First-principles data

| formula | space group | system | functional | remark | surface energy [J/m²] |
|---|---|---|---|---|---|
| Ni₂ZrGe₃ | I4/mmm | (001) facet, 11.9 Å film | DFT-r2SCAN | - | 1.33 |
| Ni₆SbTe₂ | I4mm | (100) facet, 7.5 Å film | HSE12 | doubtful: it includes the strain energy of another functional's geometry | 1.09 |
| MoTa₂O₆ | P4₂/mnm | (001) facet, 4.3 Å film | SCAN+rVV10 | doubtful: it includes the strain energy of another functional's geometry | 2.43 |
| AgTi₃ | P4/nmm | (100) facet, 8.6 Å film | DFT-HSE06 | doubtful: it includes the strain energy of another functional's geometry | 1.85 |
| Rh₃Ta₂ | Fdd2 | (100) facet, 9.4 Å film | DFT-PBEsol | - | 2.66 |
| PdRb₂F₃Cl | Amm2 | (110) facet, 5.3 Å film | DFT-HSE06 | - | 0.21 |
| NiSb2 | Pa-3 | (001) surface, 6.2 Å film | SevenNet-0 (machine-learned potential) | - | 0.51 |
| Bi₂YLa | R3̄m | (112̄0) facet, 11.3 Å film | DFT-PBEsol | - | 1.02 |
| WSrO₄ | P2/c | (010) facet, 11.6 Å film | PET-OMat-S (machine-learned potential) | - | 0.59 |
| Zn2Ge3O8 | C2/m | (100) surface, 4.8 Å film | DFT-HSE06 | - | 0.52 |
| PtCaGe | Imm2 | (100) facet, 6.5 Å film | SCAN+rVV10 | doubtful: it includes the strain energy of another functional's geometry | 1.39 |
| Rh₂SrSiAs | I4mm | (100) facet, 8.2 Å film | DFT-r2SCAN | - | 1.16 |
| AlGaB₂P₄ | Cm | (010) facet, 7.0 Å film | DFT-PBEsol | - | 1.03 |
| chalcopyrite Ga₀.₅Al₀.₅As | - | (110) facet, 18.0 Å film | DFT-HSE06 | - | 0.76 |
| Cu₄As | I4/m | (110) facet, 4.1 Å film | DFT-PBEsol | - | 1.78 |
| Co₂CuAs₂O₈ | P1̄ | (001) facet, 12.4 Å film | CHGNet 0.3.0 (machine-learned potential) | - | 0.20 |
| Al₃Ni₂Ru₃Ti₂ | C2/m | (110) facet, 8.0 Å film | DFT-HSE06 | doubtful: it includes the strain energy of another functional's geometry | 2.50 |
| Mg2Pd4AuBi | R-3m | (11-20) surface, 6.8 Å film | HSE12s | doubtful: it includes the strain energy of another functional's geometry | 0.93 |
| Zn₃Cu₂AuHf₃ | P6̄2m | (101̄0) facet, 12.0 Å film | BEEF-vdW | doubtful: it includes the strain energy of another functional's geometry | 2.09 |
| Ag₂RhF₈ | C2/m | (100) facet, 4.8 Å film | AM05 | doubtful: it includes the strain energy of another functional's geometry | 0.19 |
| Ni₂Co₃Fe₂ | R3m | (112̄0) facet, 4.9 Å film | PET-OMat-S (machine-learned potential) | - | 2.40 |
| SnCu₂Te₃ | Imm2 | (010) facet, 12.9 Å film | PET-OMat-S (machine-learned potential) | - | 0.26 |
| Y₂MgS₃ | P3̄m1 | (112̄0) facet, 7.6 Å film | DFT-r2SCAN | doubtful: it includes the strain energy of another functional's geometry | 1.09 |
| anti-B-sesquioxide-type Mg3N2 | C2/m | (001) surface, 10.6 Å film | DFT-HSE06 | doubtful: it includes the strain energy of another functional's geometry | 2.37 |
| TiAl2 | Pmmn | (010) surface, 9.4 Å film | BLYP | doubtful: it includes the strain energy of another functional's geometry | 0.99 |
| AlCuNiCo | F4̄3m | (110) facet, 4.0 Å film | r²SCAN+SOC | doubtful: it includes the strain energy of another functional's geometry | 1.87 |
| TiLi₂N₂ | P3̄m1 | (112̄0) facet, 6.1 Å film | DFT-HSE06 | - | 1.48 |
| CdPb₂SeTe₂ | C2/m | (110) facet, 8.3 Å film | vdW-DF3-opt2 | doubtful: it includes the strain energy of another functional's geometry | 0.35 |
| Lu₂O₃ | R3̄c | (0001) facet, 9.8 Å film | HSE03 | doubtful: it includes the strain energy of another functional's geometry | 1.64 |
| LaIr2Ge2 | P4/nmm | (100) surface, 8.5 Å film | DFT-r2SCAN | - | 1.37 |
| Pt₅Ti | Cmmm | (100) facet, 9.7 Å film | HISS | doubtful: it includes the strain energy of another functional's geometry | 2.39 |
| AlB₂ | P6/mmm | (112̄0) facet, 7.5 Å film | DFT-r2SCAN | - | 2.16 |